Simulation summary

With DD-PBE0 on HSE06 geometries, we obtain for a pair made of zirconium on the aluminum site and zirconium on the aluminum site (Zr$_{\mathrm{Al}}$–Zr$_{\mathrm{Al}}$) in AlN (charge +1, spin 1/2, about Cs symmetry, nucleus: Al with 4 N at 1.86 to 1.90 Å, 3.15 Å from the atom with the most spin, mean of 2 alike) (remark: the isotropic part lacks core polarization) a ²⁷Al isotropic hyperfine coupling constant of 13.4 MHz and an axial part b of the aluminum-27 hyperfine interaction (A∥ = A$_{iso}$ + 2b) of 0.77 MHz.